Calculated properties

Q: What does rev-vdW-DF2 give for Ni(111) with adsorbed CN?
A: The shortest bond from adsorbate C to surface Ni is 1.86 Å, the shortest bond from adsorbate N to surface Ni is 2.00 Å and the C-N bond length within the adsorbate is 1.25 Å.